{"formula": "LiNbO3", "sg": "P-1", "xc": "MACE-MPA-0 (machine-learned potential)", "ΔHf [eV per atom]": -2.61, "measured": "LiNbO3 (R3c): formation enthalpy -1338 kJ/mol"}
{"formula": "Nb2CrCu", "sg": "No. 225", "xc": "LDA", "ΔHf [eV per atom]": 0.18}